First-principles data

DFT-PBEsol gives Pt7Sb [Fm-3m] (remark: without LO-TO splitting) a highest-frequency Γ mode without LO–TO splitting of 187 1/cm.